S impurity at the (11-23) symmetric tilt boundary with [1-100] tilt axis in hexagonal close-packed Ru, one solute atom per 0.83 nm² by DFT (r2SCAN) (remark: not checked against measurements; the host has moments that may be an artifact) → free-surface segregation energy from a substitutional site in bulk Ru (negative if bound) (solute left where the cleavage finds it) -4.70 eV